First-principles data

crystal & system & functional & remark & per-cell infrared absorption intensity for light polarized normal to the surface [km/mol] \\
\hline
(101) surface of α-cristobalite SiO$_{2}$ with 4.9 Q³ silanols/nm² & band of the bend of CH bonded to two C and Hf (mixed with the C-C stretch of CH bonded to two C and Hf; the 2nd highest in wavenumber of 5 such; 2 modes per cell) at the reacting site after the step O-Hf(C5H5)(NMe2)(OH)* + H2O → O-Hf(C5H5)(OH)2* + HNMe2 (earlier: HfCp(NMe2)3 binds at O-H and loses NMe2 as HNMe2, then H2O replaces the grafted group's NMe2 with OH, releasing HNMe2), 1.6 nm² supercell & rev-vdW-DF2 & not checked against measurements; the product may have lower forms & 4.6 \\